At the LDA level, an antiparallel bilayer of MgBr2 sliding from AbC AcB to AbC BaC stacking (sites lettered from the bottom, anions in capitals) (remark: not checked against measurements) shows a 2D stiffness coefficient C11 of a single layer of 38.9 N/m and a 2D stiffness coefficient C12 of a single layer of 9.8 N/m.

At the LDA level, antiparallel CdI2-type PbCl2 bilayer, sliding path from AbC AcB stacking to AbC BaC stacking (registry given bottom first, anions in caps) (remark: not checked against measurements) shows a 2D stiffness coefficient C11 of a single layer of 16.8 N/m and a 2D stiffness coefficient C12 of a single layer of 4.2 N/m.

According to LDA, a parallel bilayer of GaSe sliding from AbbA BccB to AbbA CaaC stacking (under a vertical pressure of 8 GPa, sites lettered from the bottom, anions in capitals) (remark: not checked against measurements) has a 2D stiffness coefficient C11 of a single layer of 80.8 N/m and a 2D stiffness coefficient C12 of a single layer of 19.1 N/m.

At the r2SCAN+rVV10 level, two α-In2Se3-type In2S3 layers, the upper one fourfold side up and the lower one fourfold side down, sliding from AbBcA BaCcB to AbBcA CbAaC stacking (in-plane lattice strained +4% along both axes, site letters run upward, cations lowercase and anions uppercase) (remark: not checked against measurements) shows a 2D stiffness coefficient C11 of a single layer of 66.6 N/m and a 2D stiffness coefficient C12 of a single layer of 25.4 N/m.